Simulation summary

ordered Sc2In0.5Al0.5 (space group P-6m2); MACE-MPA-0 (machine-learned potential); bulk modulus 68 GPa
Cs3KTe2 (space group P-4m2); PBEsol; bulk modulus 12 GPa
KRbSe (space group F-43m); PBEsol; bulk modulus 17 GPa
BaCa3SbTe2Cl (space group Immm); PBEsol; bulk modulus 33 GPa